Computed values

Q: What does r²SCAN give for an O atom (bonded to 1 In, 1 Ga and 1 Zn at 1.80 to 2.10 Å) in am-InGaZnO4 (defect-free quenched configuration #3) (remark: such values missed their lab check; a learned potential made the glass)?
A: The ¹⁷O quadrupolar coupling constant C_Q is 5.50 MHz and the asymmetry parameter of the nuclear quadrupole interaction is 0.45.

Q: What does HSE06-D3(BJ)//r²SCAN+rVV10 give for the reaction H* + H* → H2(g) (recombinative desorption) at two neighbouring rebonded atoms at a step's foot (Ge-H and Ge-H) on H-terminated Si(001)-(2×1) stepped surface whose SB step edges are rebonded (4.73 nm² slab cell) (remark: not checked against measurements)?
A: The ΔE_rxn (separated products) is 1.74 eV, the energy of reaction to the adsorbed products (desorption not included) is 1.66 eV and the energy required to desorb the gaseous product is 0.07 eV.

Task: estimate the r²SCAN on r²SCAN+rVV10 geometries result for a Cl atom (in Cl3Hf; bonded to Hf; accepting an H bond from O; one of 3 alike) of the adsorbed product of the step O-H* + HfCl4 → O-HfCl3* + HCl on α-cristobalite SiO2(101) slab with single (Q3) silanols at a coverage of 4.9 nm⁻² (0.61 nm⁻² coverage) (remark: the product may have lower forms).
Answer: Bader charge on Cl in the ground state -0.63 e, Cl Bader charge (core-hole state, incl. hole charge) 0.09 e, adsorbate's uptake of Bader electrons in response to core ionisation (overstates the charge transfer) 0.16 and difference between the highest and lowest initial-state Cl 2p3/2 shifts of like atoms 0.40 eV

Task: estimate the r²SCAN on r²SCAN+rVV10 geometries result for intact adsorbed acetic acid on bare (001) surface of C54-TiSi2 (0.64 nm⁻² coverage) (remark: the thin slab distorts; the surface is metastable, as it has a lower form).
Answer: surface work function in the presence of the adsorbate 3.47 eV

Q: What does DD-r²SCAN give for the (H_i + V_Ge) complex in diamond-cubic Ge (net magnetization 1 μB (q = -2), 0 μB (q = -3)) (remark: less sure for a partly filled level)?
A: The ΔQ in the one-dimensional configuration coordinate diagram (-2/-3) is 1.47 amu^½ Å and the maximum displacement of any atom between the q = -2 and q = -3 geometries is 0.06 Å.

Q: What does ωB97M-V//ωB97X-D3(BJ) give for the capture of a free electron by vapor-phase YBr2(NH2) with dissociation to YBr2⁻ + NH2 (remark: not checked against measurements)?
A: The thermochemical threshold E_th(0 K) is 2.70 eV.

Q: What does CCSD(T) with measured sublimation enthalpies and rev-vdW-DF2's formation energy of the solid give for the reaction NbCl5(g) + 13/4 SiH4(g) → NbSi2(s) + 5/4 SiCl4(g) + 13/2 H2(g)?
A: The enthalpy of reaction at 298 K is -3.70 eV.

Task: estimate the r²SCAN-D4/SMD//B3LYP-D4 with no outer waters result for the aqueous conversion of [Y(HPO4)(H2O)8]⁺ (capped square antiprismatic, singlet, ligand bound by 1 phosphoryl O, protonated at phosphoryl O) to [Y(HPO4)(H2O)6]⁺ (capped trigonal prismatic, singlet, ligand bound by 1 phosphoryl O, protonated at phosphoryl O) (balanced by liquid water; ligand, in any protonation state: phosphate) (remark: not checked against measurements).
Answer: Gibbs energy change under standard-state conditions at 25 °C -1.4 kJ/mol